Computed values

amorphous ternary oxide containing indium and zinc in a mole ratio of 2 to 1, H atom (of a hydroxyl; nearest O at 0.990 and 1.79 Å; its O has Zn at 1.98 Å (which has 4 O), Zn at 2.22 Å (5 O), In at 2.28 Å (6 O)) at interstitial H (charge -1; as a hydroxyl; nearest metals Zn at 2.1 Å, Zn at 2.4 Å, In at 2.7 Å, In at 2.8 Å and In at 2.9 Å) by r²SCAN (remark: such values missed their lab check, which had only other elements; a learned potential made the glass; it may ionize in a larger cell; metals trap two of the electrons, and in HSE06 such forms are almost never as stable as charge +1) -> electric quadrupole coupling constant C_Q of the ²H nucleus 0.226 MHz, asymmetry η_Q of the quadrupole coupling tensor 0.07
amorphous ternary oxide containing indium and gallium in a mole ratio of 1 to 2, H atom (of a hydroxyl; nearest O at 0.973 and 2.21 Å; its O has Ga at 1.95 Å (which has 5 O), Ga at 2.06 Å (5 O), In at 2.39 Å (6 O)) at interstitial H (charge +1; as a hydroxyl; nearest metals Ga at 2.3 Å, Ga at 2.4 Å, In at 2.8 Å, Ga at 3.0 Å and Ga at 3.0 Å) by r²SCAN (remark: such values missed their lab check, which had only other elements; a learned potential made the glass) -> electric quadrupole coupling constant C_Q of the ²H nucleus 0.277 MHz, asymmetry η_Q of the quadrupole coupling tensor 0.08